Calculations on Dy (space group #229) with DFT-r2SCAN yield an imaginary part of the interband dielectric function at 3 eV of 13 and an imaginary part of the interband dielectric function at 5 eV of 6.7.
With DFT-r2SCAN, we obtain for Nb₄MoSn₂Si (space group #140) an imaginary part of the interband dielectric function at 0.5 eV of 72, an imaginary part of the interband dielectric function at 0.75 eV of 44, an imaginary part of the interband dielectric function at 1 eV of 43, an imaginary part of the interband dielectric function at 1.25 eV of 41, an imaginary part of the interband dielectric function at 1.5 eV of 32 and an imaginary part of the interband dielectric function at 2 eV of 25.
With DFT-r2SCAN, we obtain for Nb₂V₂Mo₃ (space group #12) an imaginary part of the interband dielectric function at 0.5 eV of 148, an imaginary part of the interband dielectric function at 0.75 eV of 76, an imaginary part of the interband dielectric function at 1 eV of 46, an imaginary part of the interband dielectric function at 1.25 eV of 36, an imaginary part of the interband dielectric function at 1.5 eV of 33 and an imaginary part of the interband dielectric function at 2 eV of 29.
With DFT-r2SCAN, we obtain for U₃Si₂C₂ (space group #139) an imaginary part of the interband dielectric function at 0.5 eV of 38, an imaginary part of the interband dielectric function at 0.75 eV of 35, an imaginary part of the interband dielectric function at 1 eV of 33, an imaginary part of the interband dielectric function at 1.25 eV of 30, an imaginary part of the interband dielectric function at 1.5 eV of 28 and an imaginary part of the interband dielectric function at 2 eV of 23.
With DFT-r2SCAN, we obtain for Mg₃Rh₄Sn (space group #123) an imaginary part of the interband dielectric function at 0.5 eV of 20, an imaginary part of the interband dielectric function at 0.75 eV of 19, an imaginary part of the interband dielectric function at 1 eV of 19, an imaginary part of the interband dielectric function at 1.25 eV of 19, an imaginary part of the interband dielectric function at 1.5 eV of 20 and an imaginary part of the interband dielectric function at 2 eV of 16.
Calculations on Sr₂SnSb₂ (space group #127) with r2SCAN+rVV10 yield an imaginary part of the interband dielectric function at 0.5 eV of 26, an imaginary part of the interband dielectric function at 0.75 eV of 17, an imaginary part of the interband dielectric function at 1 eV of 16, an imaginary part of the interband dielectric function at 1.25 eV of 14, an imaginary part of the interband dielectric function at 1.5 eV of 18 and an imaginary part of the interband dielectric function at 2 eV of 14.
With DFT-r2SCAN, we obtain for CaPdAu₂Ga₄ (space group #166) an imaginary part of the interband dielectric function at 3 eV of 7.5 and an imaginary part of the interband dielectric function at 5 eV of 5.9.
Calculations on SrMg₂Ag₂Sn₂ (space group #166) with DFT-r2SCAN yield an imaginary part of the interband dielectric function at 0.5 eV of 5.0, an imaginary part of the interband dielectric function at 0.75 eV of 2.8, an imaginary part of the interband dielectric function at 1 eV of 5.7, an imaginary part of the interband dielectric function at 1.25 eV of 8.2, an imaginary part of the interband dielectric function at 1.5 eV of 14 and an imaginary part of the interband dielectric function at 2 eV of 20.